Simulation summary

Q: What does HSE06 on r²SCAN geometries give for an O atom (bonded to 3 In and 1 Zn; 3.45 Å from the defect) at interstitial H (charge -1; as a hydroxyl; nearest metals Ga at 2.6 Å, In at 2.7 Å, In at 2.7 Å, In at 2.9 Å and Zn at 3.0 Å) in a-InGaZnO4 (low density, 5.24 g/cc) (remark: such values missed their lab check; a learned potential made the glass; metals trap two of the electrons, and in HSE06 such forms are almost never as stable as charge +1; includes a lasting rearrangement of the glass)?
A: The quadrupole coupling C_Q of ¹⁷O is -3.13 MHz.

Task: estimate the r2SCAN result for an O atom (bonded to 2 In and 1 Ga at 1.98 to 2.10 Å) in a-In–Ga–Zn–O with cation ratio In:Ga:Zn = 2:2:1 (sample 2, generated by quenching, no defect introduced) (remark: such values missed their lab check; a learned potential made the glass).
Answer: quadrupole coupling C_Q of ¹⁷O 5.71 MHz and field-gradient asymmetry η 0.62

Task: estimate the HSE06 on r²SCAN geometries result for an O atom (bonded to 3 Ga; 2.12 Å from the defect) at interstitial H (charge -1; as a hydroxyl; nearest metals Ga at 2.3 Å, Ga at 2.5 Å, Ga at 2.6 Å, Ga at 2.9 Å and Ga at 3.2 Å) in amorphous Ga2O3 (remark: such values missed their lab check; a learned potential made the glass; metals trap two of the electrons, and in HSE06 such forms are almost never as stable as charge +1; includes a lasting rearrangement of the glass).
Answer: quadrupole coupling C_Q of ¹⁷O 5.26 MHz

Task: estimate the HSE06 on r²SCAN geometries result for an O atom (bonded to 4 Zn; 3.74 Å from the defect) at an O vacancy holding one H (charge +1; as H on metal; the missing O was bonded to 2 Ga and 1 Zn; nearest metals Ga at 1.7 Å, Zn at 2.9 Å, Ga at 3.0 Å, Zn at 3.4 Å and Zn at 3.4 Å) in amorphous Ga-Zn oxide (Ga:Zn = 1:2) (remark: such values missed their lab check; a learned potential made the glass).
Answer: quadrupole coupling C_Q of ¹⁷O 4.61 MHz

Q: What does HSE06 on r²SCAN geometries give for an O atom (bonded to 2 In and 1 Zn; 3.06 Å from the defect) at an O vacancy (charge 0; the missing O was bonded to 1 In, 1 Ga and 2 Zn; nearest metals Ga at 1.4 Å, Zn at 1.4 Å, In at 2.5 Å, Zn at 2.7 Å and Zn at 3.4 Å) in a-In–Ga–Zn–O with cation ratio In:Ga:Zn = 1:3:2 (remark: such values missed their lab check; a learned potential made the glass; the sign means little, as η is near 1)?
A: The quadrupole coupling C_Q of ¹⁷O is -5.07 MHz.

Q: What does r2SCAN give for an O atom (bonded to 1 In and 2 Zn; 3.46 Å from the defect) at an O vacancy (charge 0; the missing O was bonded to 2 In, 1 Ga and 1 Zn; nearest metals Zn at 1.8 Å, In at 1.8 Å, Ga at 2.3 Å, In at 2.6 Å and Zn at 3.3 Å) in a-In–Ga–Zn–O with cation ratio In:Ga:Zn = 1:3:6 (remark: such values missed their lab check; a learned potential made the glass; it may ionize in a larger cell; the sign means little, as η is near 1)?
A: The quadrupole coupling C_Q of ¹⁷O is -4.98 MHz and the field-gradient asymmetry η is 0.96.